Computed values

| compound | space group | system | method | remark | result |
|---|---|---|---|---|---|
| Ru4Sc5Sr | #129 | - | r2SCAN meta-GGA | - | V/N 23 Å³ per atom |
| VSbO5 | #19 | - | r2SCAN meta-GGA | - | formation energy per atom -2.0 eV per atom |
| YbCa3S4 | #47 | - | r2SCAN meta-GGA | - | net magnetic moment μ 0.0 μB per atom |
| MgZn2S3 | Cmc21 | - | r2SCAN meta-GGA | - | bulk modulus K 71 GPa |
| Bi8La10O27 | #1 | (0 1 -1) surface | r2SCAN meta-GGA | - | surface energy σ 0.4 J m-2 |
| GaCoW2 | #129 | - | r2SCAN meta-GGA | - | formation energy per atom 0.1 eV per atom |
| Zn3Cu2Ni2 | #139 | (1 0 7) surface | r2SCAN meta-GGA | on (107), next to Ni | r2SCAN activation energy for dissociation of adsorbed H2 0.04 eV; energy of the H2 dissociation transition state with the r2SCAN functional -0.32 eV; r2SCAN dissociative adsorption energy of H2 (adjacent fragments) -1.23 eV |
| RbSn2Ge3 | C2/m | - | r2SCAN meta-GGA | - | net magnetic moment μ 0.0 μB per atom |
| LuScPd | I4122 | - | r2SCAN meta-GGA | - | formation energy per atom -0.7 eV per atom |
| anti-Ruddlesden-Popper Sr4Sb2O | I4/mmm | interstitial H | r2SCAN, against HSE06's band edges | - | donor CTL below the CB minimum 0.99 eV; EA − EV 0.58 eV; deepest defect energy level (above the VBM or below the CBM, whichever is closer) 0.58 eV; defect formation energy of interstitial hydrogen in the +1 charge state for EF at the top of the valence band 0.84 eV |
| Ir3LaB | #8 | - | r2SCAN meta-GGA | - | ρ_calc 15.24 g/cm³; energy relative to competing phases 9 meV atom⁻¹; atomisation energy per atom 6.98 eV per atom; N(EF) 0.49 per eV per atom |
| Cs4TlPb2SbF12 | R-3 | - | HSE06 hybrid DFT | - | formation energy per atom -2.5 eV per atom |
| Os2Hf2La | #139 | - | r2SCAN meta-GGA | - | formation energy per atom -0.4 eV per atom |
| Al2CS | Pna21 | - | G0W0 with the Bethe-Salpeter equation (from r2SCAN) | - | theoretical G0W0+BSE optical gap 3.93 eV; lowest direct exciton energy (G0W0+BSE) 3.93 eV; theoretical excitonic binding energy entering the optical bandgap 0.20 eV |
| SnMgS2 | #166 | - | r2SCAN+rVV10 | - | bulk modulus K 70 GPa |
| MoO5Te | #11 | - | HSE06 hybrid DFT | - | theoretical energy gap 2.9 eV |